With MS2, we obtain for Y_Ta in lanthanum tantalate (LaTaO₄) in Cmc2₁, No. 36 (site fraction 1/4) (remark: doubtful: it includes the strain energy of another functional's geometry) a ΔE_sub of 2.6 eV.